Compound & Space group & Theory & Remark & Result \\
\hline
Al4AsP2Sb & Amm2 & PBE & doubtful & one-third of the trace of the high-frequency dielectric tensor 9.638; mean long-wavelength refractive index 3.105 \\
rhombohedral Sn₂K₂O₃ & - & PBEsol & doubtful & one-third of the trace of the high-frequency dielectric tensor 5.454; mean long-wavelength refractive index 2.336 \\
ilmenite SnCdO₃ & R3̄, #148 & PBEsol & doubtful & one-third of the trace of the high-frequency dielectric tensor 4.997; mean long-wavelength refractive index 2.236 \\
ordered Cs₁.₅K₀.₅PtC₂ & P3m1, #156 & r2SCAN & - & one-third of the trace of the high-frequency dielectric tensor 6.161 \\
ZnMg₂Si₃N₆ & P31m, #157 & PBE & doubtful & one-third of the trace of the high-frequency dielectric tensor 5.078 \\
Sc3In2N5 & R-3m & LDA & - & one-third of the trace of the high-frequency dielectric tensor 9.280; mean long-wavelength refractive index 3.046 \\
LiBaH3 & Pm-3m & PBEsol & - & one-third of the trace of the high-frequency dielectric tensor 5.324; mean long-wavelength refractive index 2.307; optical anisotropy Δn (n_e − n_o) 0.000 \\
ordered PbHf₀.₅Ti₀.₅O₃ & I4/m, #87 & PBE & - & one-third of the trace of the high-frequency dielectric tensor 7.302 \\
Lu4SO5 & C2 & r2SCAN & - & one-third of the trace of the high-frequency dielectric tensor 4.366; mean long-wavelength refractive index 2.090 \\
Ga₂InP₃ & Cmc2₁, #36 & PBE & doubtful & one-third of the trace of the high-frequency dielectric tensor 10.67; mean long-wavelength refractive index 3.266 \\
ordered Zn₀.₅Cd₀.₅SnO₃ & R3, #146 & PBEsol & doubtful & one-third of the trace of the high-frequency dielectric tensor 4.931; mean long-wavelength refractive index 2.220 \\
ordered MgS₀.₇₅Te₀.₂₅ & Pm, #6 & PBEsol & - & one-third of the trace of the high-frequency dielectric tensor 4.666; mean long-wavelength refractive index 2.160 \\